The Cl-N pair (Cl_O–N_O) in monoclinic gallium oxide (charge +1, spin 1/2, on the O site with 3 Ga at a mean 1.91 Å and the O site with 3 Ga at a mean 1.87 Å, about C1 symmetry, nucleus: Ga with 3 O at 1.83 to 1.86 Å and 1 N at 1.90 Å, 1.9 Å from the atom with the most spin) was studied in PBEsol on HSE06 geometries, where its CQ(⁶⁹Ga) equals 14.0 MHz and its local spin population from Voronoi analysis equals 0.000 electrons.

The Li-Mn pair (Li_Ga–Mn_Ga) in wurtzite gallium nitride (P63mc) (charge +1, spin 1/2, about Cs symmetry, nucleus: Ga with 4 N at 1.92 to 1.96 Å, 6.12 Å from the atom with the most spin, mean of 2 alike) was studied in DD-PBE0 on HSE06 geometries (remark: the ground state is unsure; may not be the lowest state of this charge; may be spin-contaminated), where its CQ(⁶⁹Ga) equals 15.1 MHz and its local spin population from Voronoi analysis equals 0.005 electrons.